Calculated properties

formula & space group & system & functional & energy of formation [eV/atom] & lab value \\
\hline
AuPd2Te3Se3 & R3, No. 146 & - & r2SCAN+rVV10 & -0.2 & - \\
radium barium copper arsenide RaBaCu4As4 & Cmmm, No. 65 & - & r2SCAN meta-GGA & -0.6 & - \\
sodium lithium beryllium fluoride Na3LiBe2F8 & C2/c, No. 15 & - & DFT (PBEsol) & -3.0 & - \\
intermetallic Li2Pd3 & R-3m, No. 166 & - & r2SCAN meta-GGA & -0.3 & - \\
intermetallic MgRhSn & F-43m, No. 216 & - & r2SCAN meta-GGA & -0.5 & - \\
NaInC2O6 & R-3, No. 148 & - & HSE06 hybrid DFT & -1.6 & - \\
intermetallic La3Sn & Pm-3m, No. 221 & - & DFT (PBE) & -0.5 & - \\
sodium bismuth titanium oxide NaBiTi2O6 & R3, No. 146 & - & r2SCAN meta-GGA & -2.6 & - \\
gold scandium sulfide AuScS2 & P6_3/mmc, No. 194 & - & r2SCAN+rVV10 & -1.4 & - \\
gold aluminum selenide AuAlSe2 & Ibam, No. 72 & - & r2SCAN+D4 & -0.7 & - \\
strontium palladium oxide SrPdO2 & P4/mmm, No. 123 & - & DFT (PBEsol) & -1.7 & - \\
lithium copper vanadium sulfide Li2CuVS4 & P-42m, No. 111 & - & r2SCAN+rVV10 & -1.1 & - \\
cesium platinum phosphide CsPt4P2 & Cmmm, No. 65 & - & r2SCAN meta-GGA & -0.6 & - \\
LiSbTeO6 & P312, No. 149 & - & vdW-DF-cx & -1.4 & - \\
intermetallic MgOsIr2 & Imm2, No. 44 & - & r2SCAN meta-GGA & -0.1 & - \\
aluminum antimonide AlSb & - & non-spin-polarized & r2SCAN meta-GGA & -0.3 & AlSb (F-43m): formation enthalpy = -50.2 kJ/mol \\
Pb3TiO6 & R3 & - & r2SCAN meta-GGA & -1.8 & - \\
NaSbTe2 & R-3m, No. 166 & - & HSE06 hybrid DFT & -0.5 & - \\
intermetallic HfIr & Cmcm, No. 63 & - & r2SCAN meta-GGA & -1.0 & HfIr (phase not stated): formation enthalpy = -196.1 kJ/mol (crystal structure not reported) \\
cubic ZrBaO3 & - & - & HSE06 hybrid DFT & -3.4 & formation enthalpy = -1769 kJ/mol (cubic, 298 K) \\
lead tin fluoride Pb2SnF6 & P2_1/c, No. 14 & - & r2SCAN+rVV10 & -2.6 & - \\
ytterbium nickel silicide YbNi4Si & Cmmm, No. 65 & - & DFT (PBE) & -0.5 & - \\
hafnium zirconium sulfide Hf2ZrS6 & P-31m, No. 162 & - & r2SCAN meta-GGA & -1.8 & - \\
bismuth telluride Bi2Te & P-3m1, No. 164 & - & DFT (PBEsol) & -0.1 & - \\